{"compound": "elementary step AlHF2* + * → AlF2* + H* on W(110)", "method": "r2SCAN+rVV10//rev-vdW-DF2", "remark": "this method puts whole depositions too far uphill", "reaction energy with each species adsorbed separately [eV]": -0.10}
{"compound": "hydroxylated α-Al2O3(0001), with 15.3 bridging OH per nm²", "system": "C atom (in C6H16HfN2; bonded to 2 H, N and C; C-N 1.45 Å, C-C 1.52 Å) of the adsorbed product of the step O-H* + O-Hf(NEtMe)3* → (O)2Hf(NEtMe)2* + HNEtMe (earlier: Hf(NEtMe)4 binds at O-H and loses NEtMe as HNEtMe), coverage 0.73 per nm²", "method": "r2SCAN on r2SCAN+rVV10 geometries", "remark": "the product may have lower forms", "ground-state Bader charge of C [e]": 0.41, "net Bader charge of the core-ionized carbon atom, core-hole charge included [e]": -0.72, "core-hole-induced increase in the adsorbate's Bader electron count (overestimates CT)": 0.14}
{"compound": "Ga-doped m-Hf0.5Zr0.5O2 (P21/c), 6.25 cat% Ga, with 1.56% compensating O vacancies", "system": "epitaxially strained to the (001) plane of the polar phase at +1% biaxial strain, in its own lowest-energy orientation, single Hf15Zr15Ga2O63 SQS", "method": "r2SCAN+rVV10", "effective coordination number of gallium": 5.1, "mean Ga bond length [angstrom]": 1.977, "effective coordination number of hafnium": 6.6, "mean Hf bond length [angstrom]": 2.117, "effective coordination number of zirconium": 6.5, "mean Zr bond length [angstrom]": 2.123}
{"compound": "single gas-phase pair of neutral Xe and W atoms", "system": "lowest-energy electronic solution found", "method": "scalar-relativistic r2SCAN", "E_HOMO at R = 1.5 Å [eV]": -4.35, "E_HOMO at R = 1.6 Å [eV]": -4.29, "E_HOMO at R = 1.8 Å [eV]": -4.10, "E_HOMO at R = 2 Å [eV]": -3.76, "E_HOMO at R = 2.2 Å [eV]": -3.14, "E_HOMO at R = 2.4 Å [eV]": -3.34}
{"compound": "elementary step CH2CHC* + * → CHCHC* + H* on Co(0001)", "method": "harmonic transition-state theory on optB88-vdW//rev-vdW-DF2", "remark": "the same calculation in rev-vdW-DF2 missed its lab check on barriers", "log10(k1/s⁻¹), forward step, T = 200 °C": 9.0, "log10(k1/s⁻¹), forward step, T = 300 °C": 9.8, "log10(k1/s⁻¹), forward step, T = 400 °C": 10.3, "log10 of the reverse rate constant in s⁻¹ at 300 °C, per site at unit coverages": 8.7}
{"compound": "polar orthorhombic (Pca21) ZrO2 with Ge on 6.25% of the cation sites", "system": "clamped to the polar phase's (111) plane at +2% biaxial strain, in its own lowest orientation, one quasi-random Zr30Ge2O64 cell", "method": "r2SCAN+rVV10", "remark": "the best-oriented polar phase is strongly distorted", "mean Bader charge on Ge atoms [e]": 2.52, "mean Bader charge on Zr atoms [e]": 2.69, "mean Bader charge on O atoms [e]": -1.34}
{"compound": "amorphous Si3N4 with 4.3 NH2 and 4.3 NH per nm²", "system": "O atom (bonded to O, and to N of the surface) of intact adsorbed O3, coverage 0.86 per nm²", "method": "r2SCAN ΔSCF on r2SCAN+rVV10 geometries", "remark": "not checked against measurements; one small patch, and a learned potential made the glass; the surface is metastable, as it has a lower form; at best metastable, as a reacted form is lower; less sure, as electrons probably drifted into a level that the hole pulls down", "O 1s core-electron binding energy shift (ΔCEBE) relative to O bound to O in an isolated O3 molecule [eV]": -4.45, "final-state term of the O 1s CLS (ref. O bound to O in gas-phase O3) [eV]": -3.12}
{"compound": "4H-SiC", "space_group": "P63mc", "system": "P on Si's site next to a vacancy of Si, 4H polytype, charge 0, spin 3/2, on the hexagonal site of Si and the quasi-cubic site of Si, about Cs symmetry, nucleus: Si with 4 C at 1.84 to 1.91 Å, 1.84 Å from the atom with the most spin, mean of 2 alike", "method": "r2SCAN on HSE06 geometries", "Voronoi spin population of the atom [electrons]": 0.008}
{"compound": "amorphous phase of In-Ga-Zn-O with 4:2:3 cation stoichiometry", "system": "In atom (neighbours O at 2.02, 2.15, 2.15, 2.23 and 2.37 Å; nearest metal Zn at 2.96 Å; 2.27 Å from the defect) at an O vacancy holding one H (charge 0; as H on metal; the missing O was bonded to 1 In, 1 Ga and 2 Zn; nearest metals In at 1.7 Å, In at 2.2 Å, In at 2.3 Å, Zn at 2.9 Å and Ga at 3.4 Å)", "method": "LAK on r2SCAN geometries", "remark": "not checked against measurements; a learned potential made the glass; the isotropic part lacks core polarization; this form is never the stable one in HSE06", "¹¹⁵In hyperfine tensor average (Axx + Ayy + Azz)/3 [MHz]": 469, "smallest-magnitude principal value of the ¹¹⁵In hyperfine tensor [MHz]": 430, "¹¹⁵In A-tensor principal value (middle by absolute value) [MHz]": 431, "A_max(¹¹⁵In) (hyperfine principal value of largest magnitude) [MHz]": 545}
{"compound": "Sr-doped m-Hf0.5Zr0.5O2 (P21/c), 3.12 cat% Sr, with 1.56% compensating O vacancies", "system": "epitaxially strained to the (001) plane of the polar phase at +1% biaxial strain, in its own lowest-energy orientation, single Zr16Hf15SrO63 SQS", "method": "r2SCAN+rVV10", "effective coordination number of strontium": 5.7, "mean Sr bond length [angstrom]": 2.405, "effective coordination number of hafnium": 6.7, "mean Hf bond length [angstrom]": 2.131, "effective coordination number of zirconium": 6.6, "mean Zr bond length [angstrom]": 2.146}
{"compound": "amorphous Ga2O3", "system": "O atom (bonded to 3 Ga; 3.88 Å from the defect) at interstitial H (charge -1; as a hydroxyl; nearest metals Ga at 2.5 Å, Ga at 2.5 Å, Ga at 2.8 Å, Ga at 3.0 Å and Ga at 3.0 Å)", "method": "r²SCAN", "remark": "not checked against measurements; a learned potential made the glass; metals trap two of the electrons, and in HSE06 such forms are almost never as stable as charge +1; includes a lasting rearrangement of the glass; without the cell's charged background, about 0.2 eV higher per unit of positive charge; with the core hole its sign may differ", "initial-state contribution to the O 1s binding energy shift from the average over O atoms in the defect-free film [eV]": 0.51, "O 1s binding energy shift without final-state effects, relative to the same atom in the absence of the defect [eV]": 0.08}
{"compound": "polar orthorhombic ZrO2 (space group 29) with cation-site Cr at 18.8% and compensating O vacancies on 4.69% of the O sublattice", "system": "no applied stress, one SQS realization with cell contents Zr26Cr6O61", "method": "r2SCAN+rVV10", "remark": "the polar phase is strongly distorted", "effective coordination number of chromium": 5.3, "mean Cr bond length [angstrom]": 1.990, "effective coordination number of zirconium": 6.4, "mean Zr bond length [angstrom]": 2.129, "effective coordination number of oxygen": 3.3, "mean O bond length [angstrom]": 2.104}
{"compound": "Nb on Se's site in free-standing monolayer 2H-WSe2", "method": "HSE", "remark": "such sites, shapes and spins missed their lab check", "net magnetic moment from spin at q = -1 [Bohr magnetons]": 2, "separation between the Nb atom and its closest neighbour, W, for q = -1 [angstrom]": 2.68, "Nb Bader charge, charge state -1 [e]": 0.73}
{"compound": "amorphous MgSiO3", "system": "reaction Si-O + NH3 → Si-NH2 + H-O of one molecule with one Si-O bond, at one 1.65 Å bond picked for a low transition state, with the attacked Si bonded to 4 O, and the leaving O to 1 Si and 2 Mg at angles of 93° and 113° to the bond", "method": "r2SCAN on r2SCAN+rVV10 geometries", "remark": "barely checked against measurements; a learned potential made the glass; other bonds change too; probably about 0.2 eV too low, to judge by coupled cluster on molecules; the search is unsure in glasses with a metal; the highest of 2 saddles", "relative TS energy ΔETS (w.r.t. the gas-phase reactant and guest-free glass) [eV]": 1.23}
{"compound": "reaction SiCl2OCH(CH2N(CH3)2)(CH3)* → dmap* + SiCl2* on Ni/Si-terminated NiSi(010) (axes b < a < c)", "system": "dmap: 1-dimethylamino-2-propoxide", "method": "harmonic transition-state theory on optB88-vdW//rev-vdW-DF2", "remark": "the same calculation in rev-vdW-DF2 missed its lab check on barriers; the surface itself rearranges", "log10(k1/s⁻¹), forward step, T = 200 °C": 8.2, "log10(k1/s⁻¹), forward step, T = 300 °C": 9.1, "log10(k1/s⁻¹), forward step, T = 400 °C": 9.8}
{"compound": "(100)-oriented β-ZrF4 surface", "system": "reaction Zr* + 4 F* + CO(g) → Zr vacancy + ZrF4(CO)(g) at a top Zr atom (originally bonded to 6 F), 1.54 nm² slab cell", "method": "RPBE//r2SCAN+rVV10", "remark": "not checked against measurements", "total reaction energy per atom removed [eV]": 0.55}